ordered Hf₀.₅Zr₀.₅O₂ (space group Pc), O vacancy defect, polar orthorhombic phase, Hf and Zr in alternate (001) planes, charge +2, on the O site with 2 Hf at 2.04 to 2.14 Å and 1 Zr at 2.17 Å, atom: O with 2 Hf at 2.09 to 2.10 Å and 1 Zr at 2.25 Å, 2.4 Å from the defect by PBEsol ΔSCF on r2SCAN geometries (remark: such values missed their lab check) -> O 1s core-level shift relative to the same site in the perfect crystal 0.53 eV, O 1s core-level shift with respect to the site-averaged pristine bulk value 0.30 eV
quartz (silica) (space group P3₂21), As–Ga complex (As(Si)–Ga(Si)), charge 0, atom: O with 1 As at 1.65 Å and 1 Ga at 1.89 Å, 1.6 Å from the defect by PBEsol ΔSCF on r2SCAN geometries (remark: such values missed their lab check) -> ΔBE(O 1s) vs. defect-free bulk 0.08 eV
amorphous form of InGaZnO₄, O atom (neighbours Ga at 1.91 Å (which has 4 O), In at 2.08 Å (5 O), Zn at 2.19 Å (4 O), In at 2.38 Å (3 O); 2.98 Å from the defect) at an O vacancy holding one H (charge -1; as H on metal; the missing O was bonded to 3 In and 1 Zn; nearest metals In at 2.1 Å, Zn at 2.3 Å, In at 2.5 Å, In at 2.8 Å and Ga at 3.0 Å) by r2SCAN ΔSCF (remark: not checked against measurements; a learned potential made the glass; it may ionize in a larger cell; metals trap two of the electrons, and in HSE06 such forms are almost never as stable as charge +1; includes a lasting rearrangement of the glass; without the cell's charged background, about 0.2 eV higher per unit of positive charge) -> O 1s core-level shift (CLS) from the mean O binding energy in the pristine film 0.59 eV
clean (111) surface of iridium, O atom (bonded to H and C) of intact adsorbed EtCOOH, coverage 0.98 per nm² by PBEsol ΔSCF on r2SCAN+rVV10 geometries (remark: not checked against measurements) -> core-level O 1s binding-energy shift (relative to O bonded to H and C in gaseous EtCOOH, after adding the adsorbate-free surface's work function) -1.36 eV
Mo(110)-(2×1) with 0.5 ML of O in threefold hollow sites, O atom (in C2H5O; bonded to C, and to 3 Mo of the surface) of reacted Si(OEt)4 (split into C6H15O3Si (on Mo and O) and C2H5O (on Mo)), coverage 0.89 per nm² by PBEsol ΔSCF on r2SCAN+rVV10 geometries (remark: not checked against measurements; other products may be lower) -> core-level O 1s binding-energy shift (relative to O bonded to C and Si in gaseous Si(OEt)4, after adding the adsorbate-free surface's work function) -0.37 eV
α-Al2O3 (space group R-3c), interstitial C, charge +4, atom: O with 1 C at 1.43 Å and 3 Al at 1.93 to 2.16 Å, 1.4 Å from the defect by PBEsol ΔSCF on r2SCAN geometries (remark: such values missed their lab check; metastable, as the same atoms form a lower defect) -> ΔBE(O 1s) vs. defect-free bulk 3.56 eV